Crystal  Space group  System  Method  Remark  Result
amorphous In-Zn mixed oxide with a molar In-to-Zn ratio of 2:1  -  Zn atom (with a share of the trapped electrons; neighbours O at 1.94, 2.05 and 2.08 Å; nearest metal Zn at 2.41 Å; 1.74 Å from the defect) at an O vacancy with one H 3.7 Å away (charge -1; as H on metal; the missing O was bonded to 1 In and 2 Zn; the metals nearest to the vacant site are Zn at 1.7 Å, In at 1.8 Å, Zn at 1.8 Å, Zn at 3.0 Å and In at 3.4 Å)  LAK on r2SCAN geometries  such values missed their lab check; a learned potential made the glass; it may ionize in a larger cell; metals trap two of the electrons, and in HSE06 such forms are almost never as stable as charge +1; the sign means little, as η is near 1  quadrupole coupling C_Q of ⁶⁷Zn 12.9 MHz; field-gradient asymmetry η 0.93
ScAl  Pm-3m  one S atom captured by the Al monovacancy, S with 1 Al and 4 Sc neighbors, including Al vacancy formation, chemical potentials from gaseous S2 for S and the pure element for Al  PBEsol on rescaled r2SCAN geometries  not checked against measurements  solution energy (without zero-point energy) -1.22 eV; solution energy (with zero-point energy from r2SCAN) -1.19 eV
clean (110) surface of tungsten  -  N atom (in H3N2; bonded to H and N, and to 2 W of the surface) of the adsorbed product of the step N2H4 → NHNH2* + H* (N2H4 dissociates at a bond to H), θ = 0.88 nm⁻²  r2SCAN+rVV10  the product may have lower forms  bond length N-H 1.02 Å; bond length N-N 1.46 Å; shortest bond length N-W (to the surface) 2.13 Å; longest bond length N-W (to the surface) 2.22 Å; height above the adsorbate-free surface's top heavy atom 1.7 Å
rutile titanium dioxide  P4_2/mnm  Os atom occupying a Ti lattice site, spin magnetic moments of 3 and 2 μB in charge states +1 and 0, respectively  HISS  depends on the cell's size; this method missed its lab check  transition level above valence band (+1/0) 2.76 eV; transition level below conduction band (+1/0) 1.40 eV
silicon-I  -  defect pair of interstitial Co and a substitutional Sn atom, charge +1, spin 1, about C2v symmetry, nucleus: Co with 9 Si at 2.40 to 2.77 Å and 1 Sn at 2.85 Å, part of the defect and with the most spin  r2SCAN on HSE06 geometries  transition-metal guests' couplings missed their lab check; the orbital term is left out, and may be large; in a test radical the isotropic part was over 25% off the all-electron value  isotropic ⁵⁹Co hyperfine coupling a -85.9 MHz; axial ⁵⁹Co hyperfine coupling b (A∥ = a + 2b) -2.31 MHz
monoclinic hafnia  P2_1/c  defect pair of a Nb atom occupying a Hf lattice site and a Lu atom occupying a Hf lattice site, charge +1, spin 1/2, about C1 symmetry, nucleus: O with 3 Hf at 2.06 to 2.16 Å, 2.65 Å from the atom with the most spin  PBEsol on HSE06 geometries  -  isotropic ¹⁷O hyperfine coupling a -7.13 MHz; axial ¹⁷O hyperfine coupling b (A∥ = a + 2b) -14.3 MHz; net spin on the atom (in its Voronoi cell) 0.092 electrons
amorphous Ga-Zn oxide (Ga:Zn = 5:1)  -  Zn atom (bonded to 4 O at 1.91 to 2.05 Å), defect-free, quenched sample 6  r2SCAN  such values missed their lab check; a learned potential made the glass  quadrupole coupling C_Q of ⁶⁷Zn 20.4 MHz; field-gradient asymmetry η 0.67
otherwise H-covered Ge(001)-2×1  -  reaction I* + H* → HI(g) (recombinative desorption) at the two atoms of one dimer (Ge-I and Ge-H), 2.56 nm² cell  RPBE//r2SCAN+rVV10  r2SCAN+rVV10 missed its lab check on barriers; no saddle was found  activation barrier 1.67 eV
antipolar orthorhombic (Pbca) ZrO2 with La on 6.25% of the cation sites and compensating vacancies on 1.56% of the O sites  -  clamped to the polar phase's (111) plane at -3% biaxial strain, in its own lowest orientation, one quasi-random Zr30La2O63 cell  r2SCAN+rVV10  not checked against measurements  shortest edge of the pseudocubic cell 5.007 Å; middle edge of the pseudocubic cell 5.067 Å; longest edge of the pseudocubic cell 5.234 Å
clean (110) surface of molybdenum  -  band of the antisymmetric Si-C stretch of CH3 bonded to Mo and Si (one mode per cell) at the reacting site after the step SiHMe3 → SiMe3* + H*, 1.1 nm² per periodic cell  r2SCAN+rVV10  not checked against measurements; the product may have lower forms  infrared intensity (per cell, field normal to the surface) 0.0 km/mol
clean (111) surface of iridium  -  gain peak (mostly the antisymmetric C-H stretch of CH3 bonded to C; the higher in wavenumber of 2 such) in the infrared difference spectrum (after less before, reacting groups only, field normal to the surface, 20 cm-1 line width) of the step ZnEt2 → ZnEt* + Et*, 1.0 nm² per periodic cell  r2SCAN+rVV10  not checked against measurements; noisy force constants; the product may have lower forms  infrared intensity gained (per cell, as that of one line of the same height) 15 km/mol
α-cristobalite SiO2(101) with 4.9 single silanols per nm²  -  band of the twist of CH2 bonded to two C (the higher in wavenumber of 2 such; one mode per cell) at the reacting site after the step O-H* + SiMe3(NC4H8) → O-SiMe2(NC4H8)* + CH4, 1.6 nm² cell  r2SCAN+rVV10  not checked against measurements; the product may have lower forms  infrared intensity (per cell, field normal to the surface) 0.5 km/mol
O vacancy near the interface of SiO2 on Si0.75Ge0.25(001) strained to Si  -  distance from interface 1 into the Si0.75Ge0.25: 0.3 Å  TASK  one site in one model; shallow levels aren't counted  stable charge across the gap of Si0.75Ge0.25 0.00 e
monoclinic ZrO2(-111) bearing 4.5 bridging OH per nm² (hydroxylated)  -  reaction O-H* + Ta(NMe2)5 → O-Ta(NMe2)4* + HNMe2 (first ligand exchange), A_cell = 1.33 nm²  rev-vdW-DF2//r2SCAN+rVV10  not checked against measurements; includes a rearrangement of the surface  adsorption energy before reaction (negative if bound) -1.22 eV
gaseous Sn3(Me)6S3 in the saturated vapor over solid Sn3(Me)6S3  -  molecular crystal, P43212, Z = 4 (primitive cell)  rev-vdW-DF2  this method missed its lab check on differences between like compounds; melting and decomposition are ignored; this method overstates metal-organics' vapor pressures, on average over tenfold; this functional's sublimation energies depend on the pseudopotentials  mole fraction (at the temperature where the vapor pressure is 1 Torr) 1
reaction HCOOH* → HCO* + OH* on Ru(0001) precovered with 2.9 tmm per nm²  -  1.02 nm² cell, tmm: trimethylenemethane  RPBE//rev-vdW-DF2  -  energy of the transition state less that on the clean surface, both relative to the gas 0.91 eV
amorphous 2:1:3 indium-gallium-zinc oxide  -  In atom (bonded to 5 O; 3.50 Å from the defect) at interstitial H (charge -1; as H on metal; nearest metals In at 1.8 Å, Zn at 2.4 Å, Zn at 2.5 Å, In at 2.8 Å and Zn at 3.0 Å)  HSE06 on r2SCAN geometries  such values missed their lab check, which had only other elements; a learned potential made the glass; usually not the lowest form at this charge  quadrupole coupling C_Q of ¹¹⁵In -163 MHz
reaction SiHCl3* → SiHCl2* + Cl* on Co/Si-terminated CoSi(100) precovered with 1.9 (Cp) per nm²  -  slab cell with a surface area of 1.56 nm²  RPBE//rev-vdW-DF2  DFT didn't follow the whole path  reverse activation barrier from the separately adsorbed products 1.41 eV
4H-silicon carbide  -  defect pair of a Ti atom occupying a Si lattice site and a N atom occupying a C lattice site, 4H polytype, charge 0, spin 1/2, on the hexagonal site of C and the quasi-cubic site of Si, about Cs symmetry, nucleus: Si with 4 C at 1.85 to 1.91 Å, 3.22 Å from the atom with the most spin  PBEsol on HSE06 geometries  the isotropic part lacks core polarization  isotropic ²⁹Si hyperfine coupling a -35.8 MHz; axial ²⁹Si hyperfine coupling b (A∥ = a + 2b) -1.45 MHz
surface reaction CH3CH* → CH3* + CH* on tetragonal MoSi2(110) (Mo/Si termination)  -  -  r2SCAN+rVV10//rev-vdW-DF2  the same calculation in rev-vdW-DF2 missed its lab check  activation barrier from the adsorbed reactant 0.92 eV
bare w-ZnO(10-10)  -  C atom (in C6H14N; bonded to 3 H and C; one of 4 alike) of the adsorbed product of the step SiH3* → SiH2* + H* (earlier: SiH3(NiPr2) dissociates at its bond to NiPr2), θ = 0.75 nm⁻²  r2SCAN ΔSCF on r2SCAN+rVV10 geometries  its lab check passed, but had no case like this; the product may have lower forms  core-level C 1s binding energy (from the vacuum level of the adsorbate-free surface, calibrated to one measured line) 289.27 eV
SiCl2I2(ads) → SiClI2(ads) + Cl(ads) on clean Si-terminated ZrSi2(021), axes c < a < b  -  -  RPBE//rev-vdW-DF2  the path may rise further; only an estimate, as no saddle converged; the reactant is unbound in this method, so this means little  activation barrier from the adsorbed reactant 0.04 eV
the gas-phase ligand exchange Ti(N(CH3)2)4 + Al(CH3)2Cl → Ti(N(CH3)2)3Cl + Al(N(CH3)2)(CH3)2  -  -  ωB97X-D3(BJ)  -  Ti-Cl distance (new bond in the first product) 2.28 Å; Ti-Cl Mayer bond order (new bond in the first product) 0.99; Hirshfeld charge on the Ti in the first product 0.45 e; Al-N distance (new bond in the second product) 1.78 Å; Al-N Mayer bond order (new bond in the second product) 1.14; Hirshfeld charge on the Al in the second product 0.57 e
a Ge dangling bond (backed by three O) with added NH2 near the interface of GeO2 on Ge(001)  -  3.6 Å into the amorphous GeO2 from interface 2  HISS  one site in one model; shallow levels aren't counted; a lower structure may be missing  stable charge across the gap of Ge 0.00 e
gaseous MoCl3(OMe)  -  name: trichloro(methoxo)molybdenum  G0W0@ωB97X-D3(BJ)//ωB97X-D3(BJ)  not checked against measurements  binding energy of occupied level 7 (counted from the highest, with levels of like energy grouped) 12.3 eV; binding energy of occupied level 8 (counted from the highest, with levels of like energy grouped) 12.4 eV; binding energy of occupied level 9 (counted from the highest, with levels of like energy grouped) 12.8 eV; binding energy of occupied level 10 (counted from the highest, with levels of like energy grouped) 12.8 eV; binding energy of occupied level 11 (counted from the highest, with levels of like energy grouped) 13.2 eV; binding energy of occupied level 12 (counted from the highest, with levels of like energy grouped) 13.4 eV
ZrSe2/Al2Se3 heterobilayer with polar α-In2Se3-type Al2Se3  -  commensurate 1×1 on 1×1 cell with the polar layer strained, on reversal of that layer's dipole to point toward ZrSe2 instead of away  optB86b-vdW  not checked against measurements; rough, as the gap is nearly or fully closed; sensitive to the choice of valence shells  change in energy 0.17 meV/Å²
bare (001) surface of C54-TiSi2  -  N atom (bonded to C and W, and to Ti of the surface) of intact adsorbed W(NtBu)2(NMe2)2, θ = 0.64 nm⁻²  RPBE ΔSCF on r2SCAN+rVV10 geometries  not checked against measurements; the thin slab distorts; the surface is metastable, as it has a lower form; partly dissociated, with a bond stretched by over 18%; a bond of the surface opens  core-level N 1s binding-energy shift (relative to N bonded to C and W in gaseous W(NtBu)2(NMe2)2, after adding the adsorbate-free surface's work function) -1.88 eV
antiferrodistortive STO  -  defect pair of interstitial H and a Mg atom occupying a Ti lattice site, charge 0, spin 1/2, about C1 symmetry, nucleus: O with 1 Ti at 2.02 Å, 1 Mg at 2.05 Å and 3 Sr at 2.77 to 2.81 Å, with the most spin  HSE06  this charge is never the stable one; some of the distortion may be the host's own  net p spin on the atom (in its PAW sphere) 0.608 electrons
the gas-phase dissociative electron attachment e⁻ + Fe(acac)3 → Fe(acac)2 + acac⁻  -  acac: acetylacetonato  r2SCAN-D4//ωB97X-D3(BJ)  not checked against measurements  thermochemical threshold energy at 0 K -0.25 eV
InAl3As4  P-43m  vanadium (V, which isn't a vacancy) on In's site, an ordered alloy  r2SCAN with HSE06 band edges  such peaks were too low in GaN; this method missed its lab check on levels  emission peak if radiative (hole capture at charge -1) 1.54 eV
N dangling bond (backed by two Si) with S in place of the N near the interface of Si3N4 on the polar faces of GaN  -  amorphous Si3N4 on GaN(0001) (Ga face), interface no. 1, 2.7 Å from the interface into the Si3N4  r2SCAN  one site in one model; one charge is only metastable; the glass itself may hold the carrier; the same calculation in HSE06 missed its lab check  transition level above valence band of GaN (+2/0) 0.51 eV; transition level above valence band of GaN (+1/0) 0.27 eV
nickel disilicide  Fm-3m  vacancy-mediated migration of Ir, starting from an Ir_Si–V_Si pair, whose minimum-energy arrangement puts Ir on the Ni sublattice  RPBE on r2SCAN geometries  not checked against measurements; may not be converged with the cell's size; the host rearranges differently round the pair and the lone vacancy  solute-vacancy binding energy (positive if they attract) 0.11 eV